r2SCAN run on ScY₄ (I4/m) finished: room-temperature resistivity = 90 μΩ cm
PBEsol run on ordered In₀.₆Al₀.₄P₀.₈As₀.₂ (R3m) finished: lowest zone-center optical phonon frequency (negative if imaginary) = 40.81 cm⁻¹, κ_l,avg (300 K) = 24.61 W/(m·K), κ_L perpendicular to c at 300 K = 29.29 W/(m·K), phonon thermal conductivity along the c-axis at 300 K = 15.24 W/(m·K), average lattice thermal conductivity of the isotopically pure crystal at 300 K = 24.67 W/(m·K)
mBEEF run on Zn₃Pd₂Ti (P4mm) finished: calculated electronic band gap = 0.0 eV
HSE06 run on HgSb₂Se₂Cl₂ (C2/m), +1.6% equibiaxial strain in (001) finished: calculated electronic band gap = 1.3 eV
PBEsol+D3 run on SnRbP (R3m) finished: calculated minimum direct band gap = 0.801 eV
PBEsol run on VCsS₂ (C2/c), uniaxially strained by -2% along [010] (remark: without LO-TO splitting) finished: top zone-centre optical mode = 470 cm⁻¹
HSE06 run on Ga2MoWO8F2 (P-4m2), -0.8% uniaxial strain along [100] finished: lowest zone-center optical phonon frequency (negative if imaginary) = -54.80 cm⁻¹
MACE-MPA-0 (machine-learned potential) run on C54 titanium disilicide, -1% equibiaxial strain in (010) finished: E_strain = 3.521 meV per atom, average in-plane normal stress (+ tensile, − compressive) = -4.127 GPa
r2SCAN run on ordered Fe₃Al₀.₅Ga₀.₅Ge₂ (Immm) finished: net magnetization = 1.0 Bohr magnetons per atom
Stillinger-Weber (force field) run on ordered Hg₀.₄Zn₀.₆S₀.₄Te₀.₆ (Imm2) finished: shear modulus (VRH average) = 21.75 GPa, Young's modulus (Voigt–Reuss–Hill average) = 58.84 GPa, Poisson's ratio from the Hill-averaged bulk and shear moduli = 0.353, aggregate compressional wave velocity V_P = 3.835 km s⁻¹, transverse elastic wave velocity in the polycrystal = 1.829 km s⁻¹, θ_D from the mean sound velocity = 205.0 K
r2SCAN run on Pd2AlGaTe8 (P-1) finished: calculated electronic band gap = 0.0 eV
r2SCAN run on GaMg₂La₃ (P-3m1), lattice parameters set to La₃In₂Ga values finished: lowest zone-center optical phonon frequency (negative if imaginary) = 49.24 cm⁻¹
r2SCAN run on orthorhombic osmium diboride, -1% equibiaxial strain in (001) finished: electronic density of states near the Fermi level (within about 0.2 eV) = 0.180 states/eV per atom, orientationally averaged unscreened plasma frequency = 4.781 eV, mean ρ_0 × λ over crystal directions = 14.88 10⁻¹⁶ Ω m², E_strain = 4.043 meV per atom, average in-plane normal stress (+ tensile, − compressive) = -7.289 GPa
PBEsol run on BaAuSn (Imm2) finished: ΔH_f = -0.8 eV per atom
r2SCAN run on Mg₃NBi (Pm-3m) finished: reciprocal of the direction-averaged inverse hole effective mass = 0.161 m_0
HISS run on ordered ZrTa₀.₅Nb₀.₅Ge (Immm), +1.5% equibiaxial strain in (001) finished: calculated electronic band gap = 0.0 eV
vdW-DF run on VAu₃Te₄ (P-43m) finished: lowest zone-center optical phonon frequency (negative if imaginary) = 13.24 cm⁻¹
PET-MAD-S 1.6 (machine-learned potential) run on caesium hexachloroniobate(V) (R-3m) finished: lowest zone-center optical phonon frequency (negative if imaginary) = -28.94 cm⁻¹
r2SCAN run on CdZr2Al (P4/mmm) finished: average volume per atom = 20 A^3/atom
vdW-DF-cx run on Ba2PdH4 (I4/mmm) finished: elastic stiffness constant C33 = 51.64 GPa, elastic stiffness constant C44 = 7.16 GPa, Poisson's ratio from the Hill-averaged bulk and shear moduli = 0.319, aggregate compressional wave velocity V_P = 3.140 km s⁻¹, transverse elastic wave velocity in the polycrystal = 1.619 km s⁻¹, θ_D from the mean sound velocity = 209.3 K
r2SCAN run on CuRuZr₄ (P4/mmm) finished: electronic density of states near the Fermi level (within about 0.2 eV) = 0.677 states/eV per atom, orientationally averaged unscreened plasma frequency = 4.030 eV, in-plane Drude plasma frequency = 4.548 eV, ω_p ∥ c = 2.710 eV, mean ρ_0 × λ over crystal directions = 13.96 10⁻¹⁶ Ω m², (ρλ)_ab = 10.85 10⁻¹⁶ Ω m²
r2SCAN+rVV10 run on Hg₆S₅Se (C2/m) finished: electronic density of states near the Fermi level (within about 0.4 eV) = 0.384 states/eV per atom
r2SCAN run on In₃P₂As (P6₃mc) finished: ΔH_f = -0.4 eV per atom
r2SCAN run on Pd₈CuCo (Cmmm), at a pressure of 3 GPa finished: average volume per atom = 14 A^3/atom